Task: estimate the rev-vdW-DF2 result for N incorporated interstitially just under the mixed Si–Ti termination of TiSi(210) (axes b < c < a, 1.0 N atoms/nm², most stable site up to 2.15 Å deep).
Answer: greatest distance moved by a host atom 0.27 angstrom and lattice distortion energy of the host 0.68 eV

Q: What does rev-vdW-DF2 give for Cl* on Al-terminated NiAl(100) (1.5 Cl atoms/nm², most stable site)?
A: The greatest distance moved by a host atom is 0.16 angstrom and the lattice distortion energy of the host is 0.08 eV.